Computed values

| crystal | space group | experiment | method | remark | theoretical band gap [eV] |
|---|---|---|---|---|---|
| Pd$_2$As | Cmc2$_1$ | Pd2As (Fe2P type (C22), P-62m): band gap 0 eV (a metal, no gap) | r2SCAN+rVV10 | - | 0.0 |
| Al$_{10}$Si$_{15}$O$_{44}$ | P1 | - | HSE06 hybrid DFT | - | 5.0 |
| Na$_4$Li$_5$Cu$_5$SiTe$_9$ | C222$_1$ | - | HSEsol | - | 1.4 |
| Ca$_2$(CN$_2$)Cl$_2$ | C2/m | - | HSE06 hybrid DFT | - | 6.0 |
| SrBiNbO$_5$ | Pnma | - | r2SCAN meta-GGA | - | 3.3 |
| Zn$_2$Al$_2$O$_5$ | Pmc2$_1$ | - | r2SCAN meta-GGA | - | 2.6 |
| Sr4As2Te | I-42d | - | HSE06 hybrid DFT | - | 2.2 |
| Si$_8$C$_3$F$_{22}$ | C2 | - | HSE06 hybrid DFT | - | 7.8 |
| Mg2AsBr | I-42d | - | HSE06 hybrid DFT | - | 2.3 |
| Cu$_3$NiO$_4$ | P-1 | - | r2SCAN+U | - | 0.3 |
| W3O5 | C2/m | - | r2SCAN meta-GGA | - | 0.4 |
| Ni2NbO5 | P2 | - | r2SCAN+U | - | 1.4 |
| Nd$_6$TcO$_{12}$ | R-3 | - | HSE06 hybrid DFT | 4f levels left out | 1.6 |
| K$_4$CdO$_3$ | Imm2 | - | HSE06 hybrid DFT | - | 2.6 |
| Pb$_3$Sn$_2$GeTe$_6$ | P-3m1 | - | HSE06 hybrid DFT | without spin-orbit coupling | 0.6 |
| AlPO$_4$ | C2/m | AlPO4 (phase not stated): optical gap 8.1 eV | r2SCAN meta-GGA | - | 6.1 |